Computed values

Task: estimate the r²SCAN+rVV10, from the optical spectrum result for Bi4In4Cs3 (space group I4/mmm) (wavelength: 633, thickness: 10).
Answer: intraband plasma frequency 3.56 eV

Task: estimate the r²SCAN+rVV10, from the optical spectrum result for Ac2SrTe2Se (space group Immm).
Answer: intraband plasma frequency 4.21 eV

Task: estimate the PBEsol, from the optical spectrum result for BiPtBa (space group P-6m2) (wavelength: 633, thickness: 10).
Answer: intraband plasma frequency 3.79 eV

Q: What does r²SCAN, from the optical spectrum give for Sn4Ca (space group I4/m)?
A: The intraband plasma frequency is 5.10 eV.

Task: estimate the r²SCAN, from the optical spectrum result for Li2Sb (space group Pmmn).
Answer: intraband plasma frequency 5.29 eV

Q: What does r²SCAN+rVV10, from the optical spectrum give for KNa2Bi3 (space group Pmmm)?
A: The intraband plasma frequency is 5.93 eV.

Q: What does r²SCAN+rVV10, from the optical spectrum give for KAc2SbTe5 (space group Pmm2)?
A: The intraband plasma frequency is 5.15 eV.

Q: What does PBEsol, from the optical spectrum give for YZrNbN3 (space group P3m1) (wavelength: 633, thickness: 10)?
A: The intraband plasma frequency is 5.73 eV.

Q: What does r²SCAN, from the optical spectrum give for Rh4Ca3K9Si4 (space group P4/mmm)?
A: The intraband plasma frequency is 3.07 eV.

Task: estimate the r²SCAN, from the optical spectrum result for RuOsBeO (space group P3m1) (wavelength: 633, thickness: 10).
Answer: intraband plasma frequency 5.29 eV

Q: What does r²SCAN, from the optical spectrum give for PtBaRa (space group R3m) (wavelength: 633, thickness: 10)?
A: The intraband plasma frequency is 2.48 eV.

Task: estimate the PBEsol, from the optical spectrum result for In2MgCa (space group Fm-3m) (wavelength: 555, thickness: 10).
Answer: intraband plasma frequency 5.06 eV